First-principles data

## C₃₂H₃₇BrO₅ (P1, #1)
r2SCAN+rVV10 results
n-type DOS effective mass: 8.7 m0
effective conduction band density of states (300 K): 6.4e+20 cm^-3
energy separation between the two lowest conduction bands: 0.05 eV
m_h*: 33 m0
density of states effective mass of holes: 11 m0
effective DOS N_v (T = 300 K): 9.2e+20 cm^-3

## GdAuTe₂ (P-42₁m, #113)
r2SCAN+rVV10 shifted to the HSE06 gap results
ordinary refractive index at 589 nm: 4.54
index of refraction for c-polarized light (589 nm): 4.18

## Ta₆FeRu₅ (Immm, #71)
r2SCAN results
largest local spin moment inside an integration sphere: 2.13 Bohr magnetons

## TiTa₄Mn₅ (P4/mmm, #123)
r2SCAN results
magnetic moment: 0.03 μ_B/atom